Simulation summary

Calculations on wurtzite AlN with 8.33% In and 8.33% Lu on the cation sublattice (cell relaxed to zero stress, single Al40In4Lu4N48 SQS, all units switched together via the layered hexagonal phase) with r2SCAN+rVV10 yield a mean anion displacement relative to the cations of 1.186 angstrom and a mean effective charge of an anion over its switching displacement of -2.98 e.
With r2SCAN + defect scattering theory, we obtain for C at a vacancy of Au near Au on Al's site in AuAl2 (space group Fm-3m) (remark: not checked against measurements; less reliable, as a host atom has left its site; spin-orbit coupling would change it) a residual resistivity increase per at.% of defects, dilute limit of 16.2 μΩ cm per at.%.
With r2SCAN molecular dynamics, we obtain for the recoil ejection of O from the surface of rearranged form of fluorinated wurtzite ZnO(10-10), with F (kick along the outward normal to the O atom, which has 3 O-Zn bonds to the surface and lies 1.73 Å below the highest atom, 1.34 nm² cell at 0 K, one trajectory after a recoil of 7.284 eV) a peak restoring force on O of 4.93 eV/Å, an O rise at F_max of 1.15 angstrom, an emission angle with respect to the normal at the moment the oxygen escapes the surface of 28 °, an E_kin,∥(O) on clearing the surface of 0.08 eV, a kinetic energy in the slab upon escape of the oxygen atom of 0.32 eV and a largest displacement of any substrate atom when the oxygen atom breaks free of the surface of 0.43 angstrom.
Calculations on the Σ3 (111)[1-10] symmetric tilt grain boundary in L12 Al3Sc (pulled along its normal at 0 K with the lateral lattice held, 40-site bicrystal 5.8 Å across at its narrowest with boundaries 12 Å apart, 450 eV cutoff, strain counted from the clean bicrystal's length, tension positive) with RPBE yield an axial stress at an applied strain of 18% of 12.4 GPa, an axial stress at an applied strain of 18.75% of 10.7 GPa and an axial stress at an applied strain of 19.5% of 9.4 GPa.
With HSE06, we obtain for Rh incorporated on the In sublattice in cubic diindium trioxide (charge +1, spin 1/2, on the In site with 6 O at a mean 2.18 Å, about Ci symmetry, nucleus: O with 1 Rh at 1.99 Å and 3 In at 2.22 to 2.29 Å, 1.99 Å from the atom with the most spin, mean of 2 alike) a ¹⁷O hyperfine coupling (Axx + Ayy + Azz)/3 of -5.18 MHz, a ¹⁷O anisotropic HFCC A_aniso (A∥ = A_iso + 2A_aniso) of -11.4 MHz, a nuclear quadrupole coupling constant of ¹⁷O of -4.33 MHz, a η of 0.33, a spin-up minus spin-down electron count in the atom's Voronoi cell of 0.061 electrons and a Ns↑ − Ns↓ in the atom's PAW sphere of 0.001 electrons.
Calculations on the band of the twist of NH2 bonded to two Mo (one mode per cell) at the reacting site before the step NH2* → NH* + H* (earlier: NH2 is adsorbed alone) on bare Mo(110) (1.1 nm² cell) with PBEsol (remark: such values missed their lab check in r2SCAN+rVV10) yield a harmonic frequency of 622 1/cm.
With PBE0-D3(BJ)/SMD//B3LYP-D4, we obtain for the aqueous-phase reaction of HF2⁻ with SiH(SiH3)2-SiH3 (Si cluster model) that breaks the Si-Si bond (explicit solvation by 6 further H2O, 1 mol dm⁻³ etchant, by an associative mechanism) (remark: this method missed its lab check) a ΔG(separated reactants → reactant complex) at 25 °C of 33.8 kJ/mol, a relative Gibbs energy of TS1 (Si-F formation, 25 °C, separated reactants taken as zero) of 83.0 kJ/mol, a G_rel of the 1st intermediate (adduct, T = 25 °C, referenced to separated reactants) of 70.6 kJ/mol, a ΔG(IM2) relative to isolated reactants (bond cleaved, new group on central atom, T = 25 °C) of 120.6 kJ/mol, a free energy of the third transition state (2 hydrogen transfers) relative to the isolated reactants at 25 °C of 128.9 kJ/mol and a free energy of the product complex with respect to the isolated reactants at 25 °C of -10.6 kJ/mol.
Calculations on Co diffusing by the vacancy mechanism in iridium monosilicide (IrSi) (space group No. 62) (Ir sublattice, paired with V_Ir, lattice parameters b < a < c) with r2SCAN yield a QB(Co, TS) from Bader charge analysis of -0.21 e, a Co magnetic moment at the saddle point of 0.66 μ_B, a relaxation volume at the saddle point of -2.9 Å^3, a shortest Co–Si separation in the transition-state geometry of 2.24 angstrom and a shortest Co–Ir separation in the transition-state geometry of 2.67 angstrom.
With r2SCAN, we obtain for a Ga atom (neighbours O at 1.85, 1.92 and 1.94 Å; nearest metal Ga at 2.99 Å; 3.69 Å from the defect) with the most spin in its sphere at an O vacancy holding one H (charge 0; as H on metal; the missing O was bonded to 1 In and 2 Ga; nearest metals Ga at 1.8 Å, Ga at 2.2 Å, In at 2.4 Å, In at 3.2 Å and In at 3.7 Å) in amorphous InGaZnO4 quenched at 3 K/ps (remark: a learned potential made the glass; it may ionize in a larger cell; this form is never the stable one in HSE06) a Ns↑ − Ns↓ in the atom's PAW sphere of 0.191 electrons, a p-projected spin density integrated over the atomic PAW sphere of 0.103 electrons and a d spin density integrated over the atom's PAW sphere of 0.000 electrons.
Calculations on a Cl atom (in Cl2Si; bonded to Si, and to Ti of the surface; one of 2 alike) of the adsorbed product of the step SiCl3* → SiCl2* + Cl* (earlier: Si2Cl6 dissociates at its bond to SiCl3; SiCl3 = trichlorosilyl) on bare TiN(100) (coverage 0.86 per nm²) with PBEsol ΔSCF on r2SCAN+rVV10 geometries (remark: its lab check passed, but had no case like this; the program warned about the relaxation's electronic state; the product may have lower forms) yield a Cl 2p3/2 BE (vs. EF, one-point calibration to experiment) of 199.73 eV.
Calculations on an O vacancy complexed with NH near the o-Hf0.5Zr0.5O2(100)/a-Al2O3 heterointerface (0.0 Å from interface 1 on the amorphous Al2O3 side) with HSE06 (remark: one site in one model; the passivant doesn't stay bonded at the defect) yield a total spin magnetisation in charge state +1 of 1 μ_B and a Hirshfeld spin on the main spin-bearing atom, N, q = +1 of 0.71 μ_B.
Calculations on a Hf–Mg defect pair (Hf_{Al}–Mg_{Al}) in theta-aluminum(III) oxide (lowest-energy configuration for each charge state) with HSEsol (remark: the supercell may bias an open shell's anisotropy; not checked against measurements) yield a lowest eigenvalue of the elastic dipole tensor in charge state +1, with the Fermi level at the VBM (positive for lattice expansion) of 16.9 eV, a middle of the three eigenvalues of the elastic dipole P, charge state q = +1, Fermi level pinned at the VBM, P > 0 for expansion of 22.8 eV and a P1 in the +1 charge state for EF = Ev (elastic dipole principal values ordered P1 ≥ P2 ≥ P3, positive for dilatation of the crystal) of 24.9 eV.
Calculations on the reaction O-H* + AlMe2(OiPr) → O-AlMe(OiPr)* + CH4 (first ligand exchange) on hydroxylated monoclinic ZrO2(-111), with 4.5 bridging OH per nm² (1.33 nm² cell) with transition-state theory on HSE06-D3(BJ)//r2SCAN+rVV10 (remark: r2SCAN+rVV10 missed its lab check on barriers) yield a log10 of the rate constant (s⁻¹) for reaction from the adsorbed state at 100 °C of 5.2, a log10 of the rate constant (s⁻¹) for reaction from the adsorbed state at 200 °C of 6.9, a log10 of the rate constant (s⁻¹) for reaction from the adsorbed state at 300 °C of 8.0 and a log10 of the rate constant (s⁻¹) for reaction from the adsorbed state at 400 °C of 8.8.
With r2SCAN+rVV10//rev-vdW-DF2, we obtain for the reaction Co(CO)3(NO)* + O* → Co(CO)2(NO)* + CO2* on Co(0001) (remark: this method puts whole depositions too far uphill; a ligand is bound by another atom than usual) a surface reaction energy ΔE, each adsorbate in its own cell of 0.79 eV.
Calculations on the Fe impurity at the Mo(110)/bcc-Ta(110) coincidence-site-lattice interface (one solute per 0.63 nm² of interface, lattice-matched at 9:8 surface cells with a 19.5° twist, mismatch strain of 1.1% and 1.1% taken up by Ta) with r2SCAN (remark: this method missed its lab check; an idealized interface, with no sites tried inside the Ta; an atom of the conductor has entered the other material) yield an effect of solute on work of separation, per solute atom, Rice-Wang (positive = cohesion-enhancing, negative = embrittling), Mo-side fracture surface carrying the solute of -0.51 eV and a change in work of separation per unit area (solute on the Mo fracture surface) of -0.13 J/m².
With ωB97M-V/SMD//B3LYP-D4 with 12 explicit outer waters, we obtain for the [Ag(C3H2O4)2]³⁻ trianion in the aqueous phase (linear, singlet, ligand bound by 2 carboxyl O; ligand, in any protonation state: malonate) a total charge on the outer waters from IAO population analysis of -0.89 e.
With G0W0@r2SCAN + r2SCAN relaxation energies, we obtain for Pb incorporated on the Ge sublattice in quartz-type germanium(IV) oxide (remark: spin-orbit coupling matters here, and is left out; the host's gap may be too narrow; not converged with the cell's size; not checked against measurements) a charge-state transition level (0/2-) referenced to the VBM of 4.78 eV.
Calculations on the W/o-Hf0.5Zr0.5O2/W stack in short circuit ((001)-oriented Pca2_1 film, (110)-oriented metal) (8 cation planes thick, ordered alloy, bcc W strained to fit the film, abrupt single-domain model, polarization counted from cubic fluorite, with Al in place of all the outermost cations and 1/2 O removed for each outermost cation at its top interface, at the bottom electrode) with PBEsol on r2SCAN+rVV10 geometries (remark: the same calculation in r2SCAN+rVV10 missed its lab check; includes any change in the interface's bonding) yield a change in electron Schottky barrier height on polarization reversal (P away from minus toward the electrode) of -0.49 eV.
Calculations on Ti incorporated on the B sublattice in cubic boron nitride (lowest-energy configuration for each charge state) with HSE06 (remark: not checked against measurements) yield an isotropic elastic dipole in charge state 0 (positive for lattice expansion) of 30.5 eV.
With r2SCAN + T-matrix and Boltzmann transport, we obtain for Na incorporated on the Ga sublattice in beta-gallium sesquioxide (neutral defects on octahedrally coordinated Ga sites at 1×10²⁰ cm⁻³) (remark: this method missed its lab check; the longest shear waves are probably too slow; rough, as an atom is too loosely held to be harmonic) a mode-averaged phonon-defect scattering rate at 1 THz with only the interatomic force constants (IFCs) perturbed of 110 ns⁻¹.
Calculations on Au on Si's site next to In on Si's site in diamond cubic Si (space group Fd-3m) (in its lowest form at each charge) with DD-r2SCAN yield a relaxation volume for q = +1, EF at the VBM of 13.9 Å^3, a relaxation volume for q = +1, EF at the CBM of 11.2 Å^3, a lowest (most negative or least positive) strain derivative of the formation energy among defect orientations, (001) biaxial tension, charge state +1, Fermi level at the valence band maximum of -145 meV/%, a largest (most positive) strain derivative of the formation energy among defect orientations, (001) biaxial tension, charge state +1, Fermi level at the valence band maximum of -91 meV/%, a strain sensitivity of the defect formation energy under [110] uniaxial tensile stress, signed minimum over orientations (q = +1, Fermi level at VBM) of -127 meV/% and a maximum strain derivative of the defect formation energy over orientations, uniaxial tension along [110], charge state +1, Fermi level at the VBM of -8 meV/%.
Calculations on 2H-WS2 (P63/mmc) with Sn on 4.17% of the W sites (7.7×10²⁰ cm⁻³) (bulk layered crystal, periodic array of neutral dopants, at the undoped r2SCAN+rVV10 lattice, no spin-orbit coupling) with r2SCAN on r2SCAN+rVV10 geometries (remark: not checked against measurements; its carriers are neither clearly free nor bound) yield an E(lowest split CBM level, doped) − E_CBM(undoped) of -0.215 eV, an unfolded spectral weight of the lowest component of the split conduction band minimum of 10 %, an E(2nd-lowest split CBM level, doped) − E_CBM(undoped) of -0.125 eV, a spectral weight carried by the second-lowest level arising from the conduction-band-edge splitting of 16 %, a 3rd-lowest CBM sublevel shift (doped minus undoped) of 0.004 eV and a spectral weight of the third-lowest level of the split bottom of the conduction band of 34 %.
Calculations on a C atom (in C4H12NSi; bonded to 2 H, N and C; one of 2 alike) of the adsorbed product of the step SiH2(NEt2)2 → SiH2(NEt2)* + NEt2* on clean (-111) face of HfO2 in the monoclinic phase (surface coverage 0.76 nm⁻²) with r2SCAN on r2SCAN+rVV10 geometries (remark: the product may have lower forms) yield an initial-state Bader charge of C (no core hole) of 0.38 e, a Bader atomic charge q(C) in the core-hole final state, hole charge counted of -0.76 e and an increase in the adsorbate's Bader electron population with the core hole (an overestimate of the charge transfer) of 0.14.
With detailed balance with unit sticking on r2SCAN+rVV10//rev-vdW-DF2, we obtain for SiH4 on a C54 TiSi2(131) surface terminated by both Si and Ti atoms (indexed with a < b < c) (remark: the same calculation in rev-vdW-DF2 missed its lab check on binding energies; some starts fell apart, so it may be short-lived) a lg(k_des/s⁻¹) at T = 200 °C of 3.7, a lg(k_des/s⁻¹) at T = 300 °C of 5.8 and a lg(k_des/s⁻¹) at T = 400 °C of 7.2.
Calculations on the band of the antisymmetric Si-C stretch of CH3 bonded to Si (mixed with the motion of the slab's own bonds; rock of CH3 bonded to Si; 2 modes per cell) at the reacting site before the step O-SiMe3* + MoO2Cl2 → O-MoO2Cl* + SiMe3Cl (earlier: SiMe3(NMe2) binds at O-H and loses NMe2 as HNMe2) on SiO2(101) (α-cristobalite, 4.9 single silanols/nm²) (1.6 nm² supercell) with rev-vdW-DF2 (remark: not checked against measurements; less sure, as it couples to atoms that were held) yield an infrared band strength per cell for out-of-plane polarisation of 0.1 km/mol.
Calculations on a Ga atom (bonded to 5 O; 3.27 Å from the defect) at interstitial H (charge -1; as a hydroxyl; nearest metals Ga at 2.3 Å, Ga at 2.4 Å, In at 2.6 Å, In at 2.8 Å and Ga at 3.0 Å) in amorphous In-Ga oxide (In:Ga = 2:1) with r2SCAN (remark: such values missed their lab check; a learned potential made the glass; it may ionize in a larger cell; metals trap two of the electrons, and in HSE06 such forms are almost never as stable as charge +1; includes a lasting rearrangement of the glass; the sign means little, as η is near 1) yield a ⁷¹Ga C_Q of 8.0 MHz and a quadrupole asymmetry parameter η of 0.93.
Calculations on the reaction Rh(hfac)(CO)2(g) + 9/2 H2(g) + 3/2 O2(g) → Rh(s) + CF3CHO(g) + CO2(g) + 3 CO(g) + CH4(g) + H2O(g) + 3 HF(g) (hfac: hexafluoroacetylacetonate) with rev-vdW-DF2 (remark: this method missed its lab check, putting depositions too far uphill) yield a ΔE_rxn (electronic) of -6.33 eV, a reaction free energy ΔG(T = 200 °C, pi = 1 bar for each gas) of -8.60 eV, a reaction free energy ΔG(T = 300 °C, pi = 1 bar for each gas) of -9.16 eV and a reaction free energy ΔG(T = 400 °C, pi = 1 bar for each gas) of -9.70 eV.
Calculations on a C atom (in a molecule with no bond to the surface; bonded to 3 H and C; one of 3 alike) of intact adsorbed (2,4-dimethylpentadienyl)(ethylcyclopentadienyl)ruthenium on β-Si3N4(0001) (6.0 NH2/nm², 6.0 NH/nm²) (surface coverage 0.67 nm⁻²) with r2SCAN+rVV10 yield a r(C-H) of 1.09 angstrom, a bond distance R(C–C) of 1.50 angstrom and a vertical offset Δz from the highest non-H atom of the pre-adsorption surface of 5.1 angstrom.
Calculations on the tetragonal P42/nmc phase of ZrO2 with Mg on 3.12% of the cation sublattice, 1.56% of O sites vacant for charge compensation and a further 1.56% vacant without compensation (relaxed lattice parameters and positions (zero stress), one Zr31MgO62 SQS, no configurational averaging) with HSE06 on r2SCAN+rVV10 geometries (remark: not checked against measurements) yield a computed bandgap (counting any defect levels) of 2.00 eV.
Calculations on an O atom (bonded to 3 Ga; 2.85 Å from the defect) at an O vacancy (charge 0; the missing O was bonded to 1 In and 2 Ga; nearest metals Ga at 1.3 Å, In at 1.9 Å, Ga at 2.0 Å, Zn at 3.3 Å and Ga at 3.4 Å) in amorphous In-Ga-Zn-O (In:Ga:Zn = 1:4:1) with HSE06 on r2SCAN geometries (remark: such values missed their lab check; a learned potential made the glass) yield a ¹⁷O NMR quadrupolar coupling parameter C_Q of 5.98 MHz.
With r2SCAN + transition-state theory with a kT/h prefactor, we obtain for O vacancy in the vicinity of the a-SiO2/a-La2O3 interface (5.9 Å into the amorphous SiO2 from interface 1, total charge 0, reaction: Si-Si + H2O → Si-OH + H-Si) (remark: one path at one site in one model; not checked against measurements) a common logarithm of the forward rate coefficient in s⁻¹, with zero-point correction, at 125 °C of 0.7, a common logarithm of the forward rate coefficient in s⁻¹, with zero-point correction, at 400 °C of 5.9, a log10(k_rev/s⁻¹) with zero-point energy correction at 125 °C of -15.9 and a log10(k_rev/s⁻¹) with zero-point energy correction at 400 °C of -3.9.
With r2SCAN+rVV10//rev-vdW-DF2, we obtain for the elementary step *HCOOH → *CHOH + *O on Ir(211) in the presence of 1.6 adsorbed MeCp per nm² (1.82 nm² surface supercell) (remark: the same calculation in rev-vdW-DF2 missed its lab check on clean surfaces' barriers; the clean surface's cell may differ in width) a change in apparent activation energy relative to the clean surface, both measured from the gas phase of -0.04 eV.